We ran LDA on 12.5 cat% Al-doped t-HfO2 (P42/nmc) with charge-compensating vacancies on 3.12% of the oxygen sites and dopants filling, one after another, neighboring cation layers normal to the polar-phase b axis (stress-free, Hf28Al4O62 cell) (remark: not checked against measurements; the tetragonal cell is distorted, and is tetragonal only on average) and found that its ε_∞ (mean) is 4.96.
When Ge (Fd-3m) with Bi on 1.85% of the Ge sites (8.1×10²⁰ cm⁻³) (periodic array of neutral dopants, at the undoped r2SCAN lattice, no spin-orbit coupling, conduction band edge taken at L) is calculated with LAK on r2SCAN geometries (remark: not checked against measurements), the energy separation of the Γ valley from the lowest conduction band minimum in the undoped crystal is 0.032 eV, the doping-induced change in the conduction valley offset E_Γ − E_c is 0.052 eV, the position of the conduction band's Δ minimum (k = 0.81 ΓX) with respect to E_c before doping is 0.300 eV and the energy shift upon doping of the conduction valley at 0.81 of the Γ–X distance, measured from the band edge is -0.035 eV.
We ran rev-vdW-DF2 on *CCH2CH2C → *CCH2CHC + *H over Ir(111) (remark: this method missed its lab check) and found that its E_a from the adsorbed reactant is 0.99 eV.
We ran HSE06 (relaxed in HSE06) on the N dopant at the O site of amorphous In-Zn-O with cation ratio In:Zn = 5:1 (at an O site originally bonded to In at 2.06 Å, In at 2.13 Å, In at 2.24 Å, Fermi level at the conduction band minimum, against ½N2 and ½O2) (remark: a learned potential made the glass; not checked against measurements, and a related check on crystals missed; one site in one model; includes a lasting rearrangement of the glass) and found that its formation energy at charge +1 is 4.21 eV.
When the surface step CH2CHCH2* + O* → CH2CHCH* + OH* on the (211) face of rhodium is calculated with harmonic transition-state theory on r2SCAN+rVV10//rev-vdW-DF2 (remark: the same calculation in rev-vdW-DF2 missed its lab check on barriers; the slab's lower magnetic state isn't used), the log10 of the forward rate constant in site⁻¹ s⁻¹ at 200 °C and unit coverages is -2.9, the log10 of the forward rate constant in site⁻¹ s⁻¹ at 300 °C and unit coverages is -0.3, the log10 of the forward rate constant in site⁻¹ s⁻¹ at 400 °C and unit coverages is 1.6 and the log10(k_rev/s⁻¹) at 300 °C, per site at unit coverages is 0.3.
We ran rev-vdW-DF2 on Si adatom overlayer on Mo(321) (1.11 nm² cell) and found that its φ (coverage 6.3 nm⁻²) is 4.84 eV, its average Bader charge per adsorbate at a coverage of 6.3 nm⁻² is -0.30 e, its φ (coverage 8.1 nm⁻²) is 4.91 eV, its average Bader charge per adsorbate at a coverage of 8.1 nm⁻² is -0.26 e, its φ (coverage 10.8 nm⁻²) is 5.03 eV and its average Bader charge per adsorbate at a coverage of 10.8 nm⁻² is -0.21 e.
When Re(i) in diamond cubic elemental silicon (charge 0, spin 1/2, about D2 symmetry, nucleus: Si with 4 Si at 2.35 to 2.36 Å, 5.95 Å from the atom with the most spin, mean of 4 alike) is calculated with PBEsol on HSE06 geometries (remark: not a gapped ground state in this method; sensitive to the k-mesh), the Voronoi spin population of the atom is 0.010 electrons.
We ran HSE06-D3(BJ)//r2SCAN+rVV10 on the reaction Mo(PhEt)2 → Mo(PhEt)* + PhEt (Mo(PhEt)2 = bis(ethylbenzene)molybdenum) at a full inhibitor layer of acetylacetone (enol) (bound by Hacac + NH2* → C5H7O2* + NH3; 3.4 per nm²), less one molecule per cell, on amorphous Si3N4 with 4.3×10¹⁴ cm⁻² NH2 and 4.3×10¹⁴ cm⁻² NH (1.16 nm² cell) (remark: not checked against measurements; crowded by its periodic images; from a constrained structure, not a true saddle; its edge-sharing tetrahedra may be unusually reactive; one patch of a glass that a learned potential made; the slab has a lower form; the true top may be higher) and found that its activation energy from the adsorbed state is 3.57 eV.
When the reaction Ta(N(CH3)2)5* → Ta(CH3NCH2)(N(CH3)2)4* + H* on N-terminated ε-TaN(10-11) is calculated with optB88-vdW//rev-vdW-DF2 (remark: the same calculation in rev-vdW-DF2 missed its lab check), the E_a from the adsorbed reactant is 0.40 eV and the E_TS − E(gas-phase reactant) is -2.44 eV.
When a free-standing (111) film of 3 cation layers cut from polar orthorhombic (Pca21) ZrO2 (polar axis c, with 1 × (F⁻ added on the positive face and O replaced by F on the negative face) per 46 Å² cell) is calculated with r2SCAN+rVV10 (remark: not checked against measurements), the vertical distance from cation layer 1 to cation layer 2, counted from the surface with positive bound charge is 2.975 Å and the vertical distance from cation layer 2 to cation layer 3, counted from the surface with positive bound charge is 2.952 Å.
We ran r2SCAN with spin–orbit coupling + Boltzmann transport with a constant mean free path on monoclinic AgMo6Te6 [No. 12] (r2SCAN structure, axes b < c < a) (remark: the same calculation in r2SCAN missed its lab check; without dispersion, so weakly bound layers or chains may lie too far apart; the mean Hall coefficient's sign depends on the scattering that is assumed; so anisotropic that a polycrystal's value can lie far from the mean) and found that its low-field ordinary Hall constant at 295 K, averaged over field directions (positive if hole-like) is 4.71 ×10⁻¹⁰ m³/C.
We ran HSE06 on r2SCAN+rVV10 geometries on tetragonal HfO2 (P42/nmc) (clamped to the polar phase's (011) plane at 0% biaxial strain, in its own lowest orientation) (remark: not checked against measurements) and found that its theoretical band-gap energy is 6.36 eV.
When a nearest-neighbor O(i)–O(i) pair in alpha-quartz silicon(IV) oxide (charge 0, spin 1, about C1 symmetry) is calculated with r2SCAN on HSE06 geometries (remark: such values missed their lab check; not corrected for spin contamination; values under 150 MHz may be the supercell's), the spin-spin contribution to the zero-field splitting D is 57609 MHz and the magnitude of the transverse zero-field splitting from dipolar spin-spin coupling alone is 51 MHz.
We ran PBEsol on a single Cu adatom at an A-type step on Cu(111) with Ge in every other edge site (remark: the same calculation in r2SCAN+rVV10 missed its lab check on metal adatoms; the added element's arrangement is assumed) and found that its adsorption energy at the step foot, relative to the free atom (negative = bound) is -3.743 eV.
When the gas-phase protolysis Ti(N(CH3)2)3Cp + HCl → Ti(N(CH3)2)2CpCl + HN(CH3)2 is calculated with r2SCAN-D4//ωB97X-D3(BJ) (remark: the same calculation in ωB97M-V missed its lab check on transition metals' reaction enthalpies), the enthalpy of reaction at 298 K is -106.5 kJ mol⁻¹.
When a Cl atom (in Cl3Mo; bonded to Mo, and to Ru of the surface; Cl-Mo 2.48 Å, Cl-surface Ru 2.52 Å) of the adsorbed product of the step MoCl4* → MoCl3* + Cl* (earlier: MoCl5 dissociates at its bond to Cl) on adsorbate-free Ru(0001) (coverage 0.99 per nm²) is calculated with RPBE ΔSCF on r2SCAN+rVV10 geometries (remark: its lab check passed, but had no case like this; the product may have lower forms), the Cl 2p3/2 XPS peak position on a Fermi-referenced binding-energy scale calibrated with one measured line is 198.43 eV.
When the pre-reaction complex of the gas-phase ligand exchange MoF6 + AlH3 → MoHF5 + AlH2F (singlet) is calculated with ωB97X-D3(BJ), the d(Al–F) for the bond formed by the reaction is 2.11 Å and the Mayer bond order of the Al–F bond formed in the reaction is 0.20.
When O at the coincidence interface of Mo(110) with β-Si3N4(0001) (most stable site, one solute atom per 1.05 nm², matched at 15:2 surface cells, rotated by 19.5°, Si3N4 strained by 3.6% and 1.5%) is calculated with r2SCAN (remark: an idealized interface, with no sites tried inside the Si3N4), the nearest Si neighbour distance from the O solute is 1.64 Å, the nearest Mo neighbour distance from the O solute is 2.08 Å, the net Bader charge of the O solute is -1.48 e, the Hirshfeld magnetic moment of the O solute is 0.00 μB and the V_Vor(O solute) is 11.3 Å³.
When polar orthorhombic (Pca21) Hf0.5Zr0.5O2 with Ga on 18.8% of the cation sites and compensating vacancies on 4.69% of the O sites (stress-free, one quasi-random Hf13Zr13Ga6O61 cell, single domain, axis 1 the long one and 3 along the polarization as counted from fluorite) is calculated with r2SCAN+rVV10 (remark: not checked against measurements), the stress-form piezoelectric constant (e33) is -1.43 C/m2, the stress-form piezoelectric constant (e31) is -0.82 C/m2, the stress-form piezoelectric constant (e32) is -0.96 C/m2, the stress-form piezoelectric constant (e15) is 0.01 C/m2 and the stress-form piezoelectric constant (e24) is 0.52 C/m2.
We ran DD-r2SCAN on Ag(Ga) in monoclinic indium gallium zinc oxide [No. 10] (with its cations ordered, net spin 1 μB at charge -1 and 0 μB at charge -2) and found that its generalised configuration coordinate offset ΔQ between the -1 and -2 charge states is 3.33 amu^½ Å and its largest atom displacement on changing charge state, -1/-2 is 0.33 Å.
When gaseous RhF6 is calculated with r2SCAN-D4//PBE0-D3(BJ), the energy of the broken-symmetry doublet relative to the quartet is 43.6 kJ/mol.
When Hf(Ge) in rhombohedral germanium(II) telluride is calculated with r2SCAN+rVV10 with HSE06 band edges (remark: a further charge may be stable; this method missed its lab check), the highest stable charge q is 2 e and the lowest stable net charge is 0.00 e.
We ran HSE06 on r2SCAN geometries on a Zn atom (bonded to 4 O; 3.80 Å from the defect) at an O vacancy holding one H (charge +1; as H on metal; the missing O was bonded to 3 In; nearest metals In at 2.0 Å, In at 2.1 Å, In at 2.8 Å, In at 3.3 Å and In at 3.7 Å) in a-In-Zn-O (cation ratio In:Zn = 2:1) (remark: such values missed their lab check; a learned potential made the glass) and found that its nuclear quadrupole coupling constant C_Q of ⁶⁷Zn is 20.4 MHz.
When PF5 on the hydroxylated (0001) face of alpha-phase Al2O3 bearing 15.3 bridging OH nm⁻² (coverage 0.73 per nm², reacted: split into POHF4 (with OH from the surface, unbound) and F (on Al), 1 P-F bond opened) is calculated with ωB97M-V//r2SCAN+rVV10 (remark: not checked against measurements; other products may be lower), the reactive adsorption energy relative to the gas-phase molecule (negative = exothermic) is -1.68 eV.